monoclinic Pb2CdSeTe2 in #12, neutral point defect V_Pb (next to 1 Se and 5 Te), 36-atom cell by MS-PBEl → calculated HOMO-LUMO gap 0.000 eV
tetragonal HgGeSb2 in #122, point defect B_Ge, 25% B by LDA → calculated HOMO-LUMO gap 0.000 eV
trigonal ordered Sn0.25Si0.25Ge0.5 in #156, point defect Sb_Sn (site 1 of 4), 1 in 12 by HSE06 → calculated HOMO-LUMO gap 0.000 eV
In7GaSe8 in P3m1, neutral In vacancy (site 7 of 7), 48-atom cell by r²SCAN+D3(BJ) → calculated HOMO-LUMO gap 0.000 eV
rhombohedral ordered ZnS0.25Te0.75 in #160, point defect Sb_Te (site 2 of 3), 1 in 12 by HSE06 → calculated HOMO-LUMO gap 0.000 eV
monoclinic ordered Sb2S0.5Se1.5Te in #8, neutral point defect S_Sb (site 2 of 4), 30-atom cell by rev-vdW-DF2 → calculated HOMO-LUMO gap 0.000 eV
CoTeS, point defect P_S in a sheet, 1 in 12 by r²SCAN+SOC → calculated HOMO-LUMO gap 0.000 eV
trigonal Ba2BO3Br in #164, point defect Ge_B, 1 in 6 by evGW@r²SCAN → calculated HOMO-LUMO gap 3.232 eV
Sc4C3 in I-43d, Mo substituting for Sc, 1 in 16 by PBEsol → calculated HOMO-LUMO gap 0.000 eV
triclinic ordered Sn0.125Ge0.3125Si0.5625 in #1, neutral point defect V_Si (site 4 of 9), 32-atom cell by HSE06 → calculated HOMO-LUMO gap 0.000 eV
HfZrS3Te in P2/m, neutral Hf interstitial, 24-atom cell by optB88-vdW → calculated HOMO-LUMO gap 0.000 eV
CuPN2 in I-42d, Ru substituting for Cu, 6.25% Ru by PBEsol → calculated HOMO-LUMO gap 0.000 eV
monoclinic Mn2SnS6 in #12, neutral point defect V_S (next to 1 Mn and 2 Sn), 27-atom cell by HSE06 → calculated HOMO-LUMO gap 0.178 eV, net magnetic moment of the simulation cell (spin only) 18 μ_B, highest spin magnetic moment among all atomic sites 3.843 μ_B
CaAuAs in P63mc by HSE06 → calculated HOMO-LUMO gap 0.164 eV
rhombohedral ordered In0.5Ga0.125Al0.375Sb in #160, neutral point defect V_Sb (next to 1 Ga and 3 In), 32-atom cell by PBEsol+D3 → calculated HOMO-LUMO gap 0.000 eV
Mg2Cd2Se3Te in C2, Sb substituting for Se (site 2 of 2), 1 in 12 by HSE06 → calculated HOMO-LUMO gap 0.000 eV
triclinic TaV2MoO6 in #1 by PBEsol (remark: doubtful) → calculated HOMO-LUMO gap 0.000 eV
trigonal Zr3RuZn2 in #164 by r2SCAN → calculated HOMO-LUMO gap 0.000 eV
TiSn2S6, V substituting for Sn in a sheet, 12.5% V by N12-SX → calculated HOMO-LUMO gap 1.316 eV, net magnetic moment of the simulation cell (spin only) 1 μ_B, highest spin magnetic moment among all atomic sites 0.934 μ_B
inverse perovskite Ba3PbO, point defect Sb_Pb, 1 in 7 by HSE06 → calculated HOMO-LUMO gap 0.000 eV
In3Ga2P2Sb3 in C2, Sn substituting for In (site 1 of 2), 1 in 9 by WC → calculated HOMO-LUMO gap 0.000 eV
monoclinic ordered Ga0.5Al0.5P0.75Sb0.25 in #5, neutral point defect Sb_Al, 32-atom cell by HSE06 → calculated HOMO-LUMO gap 0.517 eV
AgAlO2 in P63/mmc, Co substituting for Ag, 1 in 8 by WC → calculated HOMO-LUMO gap 0.000 eV
orthorhombic ordered Rb0.5Na2.5As in #71, neutral point defect V_Rb, 32-atom cell by TM (remark: doubtful: the moment doesn't fit the electron count, so bands are partly filled on this k-mesh) → calculated HOMO-LUMO gap 0.000 eV